DFT results

crystal	space group	functional	remark	formation energy referenced to the Cm phases of In4AlAs3Sb2 and In4AlN3Sb2 [meV/atom]
In4AlAsN2Sb2	Cm	PBEsol	doubtful: the cell and its end members may not have kept one structure	65.94
AlAs2In4NSb2	Cm	r2SCAN	doubtful: the cell and its end members may not have kept one structure	86.70